Simulation summary

Cu2ZrF8 (space group I422, No. 97), (101) facet, 4.7 Å film; HSE06; largest spin moment on one atom 0.831 μB